DFT (LDA) run on ordered CuIn0.5Ga0.5S2 (No. 82), +1.5% uniaxial strain along [110] finished: volume = 19.2 Å³/atom
DFT-PBEsol run on AgCIrSr2 (No. 123) finished: bulk modulus = 71 GPa
DFT (LDA) run on CaO4W (No. 13) finished: formation energy = -2.96 eV/atom [experiment: CaO4W (I41/a): formation enthalpy -381.5 kcal/mol (298 K, hydrogen reduction equilibrium)]
PET-OMAD-S (machine-learned potential) run on Zn2GeSiN4 (Pm) finished: shear modulus (Hill average) = 87.93 GPa, Young's modulus (Hill average) = 223.9 GPa, Poisson's ratio (Hill average) = 0.273, longitudinal speed of sound in a polycrystal = 7.203 km/s, transverse speed of sound in a polycrystal = 4.023 km/s, elastic Debye temperature = 599.9 K
DFT-PBEsol run on Cd3Pt2Sr (No. 191) finished: bulk modulus = 90 GPa
r2SCAN+SOC run on CNRu2Ta2 (No. 6) finished: density of states within about 0.2 eV of the Fermi level = 0.495 states/eV per atom
rMS-RPBEl run on AgPtSb2Yb2 (No. 115) finished: volume = 24.4 Å³/atom
DFT-PBEsol run on CsLiCdS2 (P3m1) finished: elastic Debye temperature = 244.4 K